Calculated properties

1. Si(111), with one H on each top Si atom, after 5.2 exchanges per nm² of H for Cl, one impact of a neutral 50 eV Ar atom, incident along the normal, on a line that passes 1.16 Å from Cl 2.0 Å above the top and 1.16 Å from Si 0.1 Å below the top, slab at 0 K, at the moment of the greatest force on the projectile: RPBE on r2SCAN geometries (remark: not checked against measurements; one trajectory, not a mean) potential energy (relative to the slab at rest and the projectile far away) 13.54 eV
2. fluorinated monoclinic HfO2(-111), with 18.3 F per nm², one impact of a neutral 25 eV Ne atom, incident along the normal, aimed at a point 0.1 Å from the highest Hf atom, on a line that passes 0.54 Å from F 1.8 Å above the top and 0.10 Å from Hf at the top, slab at 0 K, at the moment of the greatest force on the projectile: RPBE on r2SCAN geometries (remark: not checked against measurements; one trajectory, not a mean) potential energy (relative to the slab at rest and the projectile far away) 10.92 eV
3. bare Si0.5Ge0.5(100), with buckled dimers (p(2×2)), one impact of a neutral 15 eV Ar atom, incident along the normal, aimed at a point 0.1 Å from the highest Si atom, on a line that passes 0.10 Å from Si 0.9 Å below the top and 1.97 Å from Ge 3.1 Å below the top, slab at 0 K, at the moment of the greatest force on the projectile: r2SCAN+rVV10 on r2SCAN geometries (remark: not checked against measurements; one trajectory, not a mean) potential energy (relative to the slab at rest and the projectile far away) 7.86 eV
4. amorphous SiO2 with 1.4 free OH per nm², one impact of a neutral 5 eV Cl atom, incident along the normal, on a line that passes 0.34 Å from O 0.6 Å below the top and 1.46 Å from Si 1.2 Å below the top, slab at 0 K, at the moment of the greatest force on the projectile: r²SCAN (remark: not checked against measurements; one trajectory, not a mean; a learned potential made the glass) potential energy (relative to the slab at rest and the projectile far away) 1.66 eV
5. bare W(110) slab, one impact of a neutral 50 eV Ar atom, configuration of maximum force on the projectile, approach at 55° from perpendicular, extrapolated incoming path passing two first-layer W atoms at 1.28 and 1.59 Å, target temperature 0 K: r2SCAN+rVV10 on r2SCAN geometries (remark: not checked against measurements; one trajectory, not a mean) potential energy (relative to the slab at rest and the projectile far away) 13.58 eV
6. bare Ru(0001), one impact of a neutral 25 eV F atom, incident along the normal, on a line that passes 0.77 Å from Ru at the top and 1.30 Å from Ru 2.0 Å below the top, slab at 0 K, at the moment of the greatest force on the projectile: r2SCAN+rVV10 on r2SCAN geometries (remark: not checked against measurements; one trajectory, not a mean) potential energy (relative to the slab at rest and the projectile far away) 13.78 eV
7. initially bare Cu(111) after adding 9.1 Cl per nm², one impact of a neutral 35 eV Ar atom, perpendicular incidence, path 0.84 Å from Cl lying 1.6 Å above the top and 0.17 Å from Cu lying 0.4 Å below the top, slab temperature 0 K, at the time of largest force on the projectile: r2SCAN+rVV10 on r2SCAN geometries (remark: not checked against measurements; one trajectory, not a mean) potential energy (relative to the slab at rest and the projectile far away) 12.83 eV
8. reconstructed clean β-Si₃N₄(0001), one impact of a neutral 25 eV Ne atom, incident along the normal, aimed at a point 0.1 Å from the highest Si atom, on a line that passes 0.10 Å from Si 0.6 Å below the top and 1.66 Å from N at the top, slab at 0 K, at the moment of the greatest force on the projectile: r2SCAN+rVV10 on r2SCAN geometries (remark: not checked against measurements; one trajectory, not a mean) potential energy (relative to the slab at rest and the projectile far away) 16.54 eV